compound, case, functional, Ti–F distance (bond formed in the reaction) [angstrom], Ti–F Mayer BO (bond made in the reaction)
exit-channel complex of the gas-phase PtF6 + TiCl4 → PtClF5 + TiCl3F ligand exchange, on the triplet surface, ωB97X-D3(BJ), 1.72, 1.12